Simulation summary

| Crystal | Symmetry | System | Theory | Remark | Result |
|---|---|---|---|---|---|
| 4H-carborundum | - | palladium incorporated on the silicon sublattice (PdSi), at a hexagonal (h) Si lattice site, total spin moment 0 μB in the +2 charge state and 1 μB in the +1 charge state | HSE06 | - | ΔQ (+2/+1) 0.82 amu^½ Å; maximum ionic displacement between the +2 and +1 charge states 0.10 angstrom |
| monoclinic hafnium(IV) oxide | No. 14 | rhodium incorporated on the hafnium sublattice (RhHf), μ_tot(q = -2) = 1 μB, μ_tot(q = -3) = 0 μB, q = -3 in a metastable atomic configuration | DD-r²SCAN | - | ΔQ (-2/-3) 7.77 amu^½ Å; maximum ionic displacement between the -2 and -3 charge states 1.02 angstrom |
| beta-trisilicon tetranitride | No. 176 | oxygen in an interstitial position (O_i), net magnetization 0 μB (q = 0), 1 μB (q = -1) | HISS | one charge is never the lowest (negative U) | ΔQ (0/-1) 2.68 amu^½ Å; maximum ionic displacement between the 0 and -1 charge states 0.49 angstrom |
| alpha-quartz silicon(IV) oxide | - | aluminum incorporated on the silicon sublattice (AlSi), net magnetization 1 μB (q = 0), 0 μB (q = -1) | HSE06 | - | ΔQ (0/-1) 2.08 amu^½ Å; maximum ionic displacement between the 0 and -1 charge states 0.18 angstrom |
| diamond cubic elemental silicon | - | titanium in an interstitial position (Ti_i), net magnetization 3 μB (q = +1), 2 μB (q = 0) | r2SCAN | this level is far from its measurements | ΔQ (+1/0) 0.59 amu^½ Å; maximum ionic displacement between the +1 and 0 charge states 0.03 angstrom |
| HfZrO4 | Pc | Pt on Hf's site, net spin 0 μB at charge 0 and 1 μB at charge -1 | HISS | - | ΔQ (0/-1) 4.18 amu^½ Å; maximum ionic displacement between the 0 and -1 charge states 0.51 angstrom |
| diamond-cubic germanium | - | nickel on a lattice site (NiGe), net magnetization 1 μB (q = -1), 2 μB (q = -2) | HSE06 | the spin is unsure | ΔQ (-1/-2) 2.23 amu^½ Å; maximum ionic displacement between the -1 and -2 charge states 0.08 angstrom |
| near-interface V_N, Si3N4 on the polar faces of Al0.25Ga0.75N | - | interface 2: N-polar Al0.25Ga0.75N(000-1) against Si3N4, site 3.3 Å into Al0.25Ga0.75N with 1 Al and 3 Ga neighbours | HSE06 | one site in one model; not converged with the cell's size; this method missed its lab check; includes rebonding | ΔQ (+3/+1) 10.1 amu^½ Å |
| interstitial H atom in the vicinity of the a-HfO2/a-InGaZnO4 interface | - | on the a-HfO2 side, 0.5 Å from interface 1, bonds: 1 O at charge +1, 1 In and 1 Zn at charge -1 | HSE06 | one site in one model; one charge is only metastable; this method missed its lab check; includes rebonding | ΔQ (+1/-1) 10.5 amu^½ Å |
| wurtzite aluminium nitride | No. 186 | yttrium–vacancy defect pair (YAl–VAl), net magnetization 3 μB (q = 0), 2 μB (q = -1) | r2SCAN | the spin is unsure | ΔQ (0/-1) 1.71 amu^½ Å; maximum ionic displacement between the 0 and -1 charge states 0.15 angstrom |
| β-gallium sesquioxide | No. 12 | nickel incorporated on the gallium sublattice (NiGa), 6-fold O-coordinated Ga site, mean distance 2.00 Å, total magnetic moment 0 μB for q = +1 and 1 μB for q = 0 | DD-r²SCAN | - | ΔQ (+1/0) 1.90 amu^½ Å; maximum ionic displacement between the +1 and 0 charge states 0.20 angstrom |
| α-aluminum(III) oxide | - | iridium in an interstitial position (Ir_i), net magnetization 0 μB (q = -1), 1 μB (q = -2) | HISS | the same atoms are lower as another defect | ΔQ (-1/-2) 9.17 amu^½ Å; maximum ionic displacement between the -1 and -2 charge states 1.23 angstrom |
| interstitial O atom in the vicinity of the a-Al2O3/a-InGaZn4O7 interface | - | 0.3 Å into the amorphous Al2O3 from interface 2, bonded to 1 Al + 1 O at charge 0, bonded to 2 Al + 1 Ga at charge -2 | HSE06 | one site in one model; a metastable level; not converged with the cell's size; this method missed its lab check; includes rebonding | ΔQ (0/-1) 12.6 amu^½ Å |
| wurtzite gallium mononitride | No. 186 | platinum in an interstitial position (Pt_i), net magnetization 1 μB (q = +1), 0 μB (q = 0) | HISS | - | ΔQ (+1/0) 3.47 amu^½ Å; maximum ionic displacement between the +1 and 0 charge states 0.20 angstrom |
| indium gallium zinc oxide | No. 10 | lithium–vacancy defect pair (LiZn–VIn), cation-ordered structure, In site coordinated by 6 O, average distance 2.19 Å, total magnetic moment 2 μB for q = -2 and 1 μB for q = -3 | r2SCAN | one charge is never the lowest (negative U); the pair isn't bound at some charges | ΔQ (-2/-3) 1.37 amu^½ Å; maximum ionic displacement between the -2 and -3 charge states 0.08 angstrom |
| O vacancy near the SiO2/Si0.75Ge0.25(110) interface, with Si0.75Ge0.25 strained to Si | - | 5.5 Å deep in the a-SiO2 layer measured from interface 2, bonded to 2 Si | HSE06 | one site in one model; one charge is only metastable; not converged with the cell's size; this method missed its lab check | ΔQ (+2/+1) 4.1 amu^½ Å |